DD-PBE0 on HSE06 geometries gives a Zn-on-Sn substitution in rutile tin(IV) oxide (P4₂/mnm) (charge -1, spin 1/2, about Cs symmetry, nucleus: Sn with 6 O at 1.99 to 2.16 Å, 2.16 Å from the atom with the most spin) (remark: the isotropic part lacks core polarization) an a_iso(¹¹⁹Sn) of 115 MHz and an anisotropic ¹¹⁹Sn hyperfine coupling constant b (A∥ = a + 2b) of 6.16 MHz.